Calculated properties

optB88-vdW run on ordered Ge0.25Si0.75O2 (C2, No. 5), -1.5% uniaxial strain along [010] finished: volume = 13.8 Å³ per atom
DFT (LDA) run on AlBi2FeO6 (R3, No. 146), +3% biaxial strain in the (0001) plane (remark: not the ground state) finished: max. atomic spin moment ms = 3.874 μB
DFT-PBEsol run on AgAs2 (I4/mcm, No. 140) (remark: doubtful: it includes the strain energy of another functional's geometry) finished: E_form = 0.27 eV/atom
DFT-PBEsol run on AuZn4Al5 (Cm) finished: mean distance between the Zn site and its first-shell neighbors = 2.805 angstrom
DFT-PBEsol run on Cd3ZnS2Se2 (Cm) finished: E_form = -0.61 eV/atom
DFT-r2SCAN run on BiSe3Tl3 (R3m, No. 160) finished: E_form = -0.43 eV/atom
DFT-PBEsol run on Hf2N4NbTa (P3m1, No. 156), P3m1 order with 10% unlike pairs finished: E_form = -1.60 eV/atom
PET-MAD-S 1.6 (machine-learned potential) run on Al2As2GaN (P3m1, No. 156) (remark: without LO-TO splitting) finished: highest-frequency Γ mode without LO–TO splitting = 588 cm⁻¹